RPBE ΔSCF on r²SCAN+rVV10 geometries gives a surface Ir atom (bonded to 9 Ir, and to 2 C of the adsorbate; 1.0 Å below the adsorbate-free surface's top heavy atom) beside intact adsorbed C2H4 on (111) surface of iridium with 25% of its fcc hollows occupied by oxygen in a 2×2 superstructure (surface concentration Γ = 0.98 nm⁻²) a binding energy of the Ir 4f7/2 photoemission line (zero at the Fermi level, calibrated using one measured line) of 60.51 eV and a binding energy offset of the iridium 4f7/2 photoemission peak from the substrate's own peak of -0.30 eV.